Calculated properties

Calculations on Pb incorporated on the Ti sublattice (Pb_Ti) in NiAs-type TiSe (P6_3/mmc) (sublattice concentration 1/18) with PBEsol yield an average DOS within approximately ±0.4 eV of the Fermi level of 0.682 states/eV per atom.

With r2SCAN, we obtain for Al incorporated on the Si sublattice (Al_Si) (site 1 of 3) in Y2Ir3Si5 (C2/c) (sublattice concentration 1/20) an average DOS within approximately ±0.4 eV of the Fermi level of 0.346 states/eV per atom.

With HISS, we obtain for Zr3Nb2CN4 (Cm) an average DOS within approximately ±0.4 eV of the Fermi level of 0.283 states/eV per atom.

Calculations on ordered PdAl0.875Ga0.125 (Cmmm) (middle dopant–dopant configuration) with PBEsol yield an average DOS within approximately ±0.4 eV of the Fermi level of 0.339 states/eV per atom and a defect–defect interaction energy (negative if attractive) of 0.002 eV.

With r2SCAN+rVV10, we obtain for a neutral Hf-site vacancy (V_Hf) (next to 3 C and 3 N) in CrHfCN (P3m1) (48 atoms per supercell) an average DOS within approximately ±0.4 eV of the Fermi level of 0.248 states/eV per atom, a spin polarisation of the electronic states near the Fermi level of 71.01 %, a net spin magnetisation per cell of 29.72 μ_B and a maximum spin magnetic moment on a single atom of 2.495 μ_B.

Calculations on TiRuO4 (P21/c) with r2SCAN yield an average DOS within approximately ±0.4 eV of the Fermi level of 0.521 states/eV per atom.

With LDA, we obtain for Sc4Ir2In (C2/m) an average DOS within approximately ±0.4 eV of the Fermi level of 0.627 states/eV per atom.

With r2SCAN, we obtain for Mo incorporated on the Al sublattice (Mo_Al) in B2 IrAl (sublattice concentration 1/16) an average DOS within approximately ±0.4 eV of the Fermi level of 0.400 states/eV per atom, a spin polarisation of the electronic states near the Fermi level of 22.85 %, a net spin magnetisation per cell of 2.904 μ_B and a maximum spin magnetic moment on a single atom of 1.618 μ_B.